Simulation summary

r²SCAN+D3(BJ)-ATM predicts that a Hf atom occupying a Ta lattice site (site 3 of 3) in monoclinic Ta5Mo [C2/m, monoclinic] (1 out of 20) has a substitution energy of 0.40 eV.